rVV10 gives Ge2Sn3ZnO6 (space group P4mm, no. 99) (at a pressure of 1 GPa) an average electron effective mass of 0.41 m0.
LAK gives Mg2Pb3S3Se2 (space group Imm2, no. 44) a harmonic average of the effective mass of holes over crystal directions of 0.283 m0.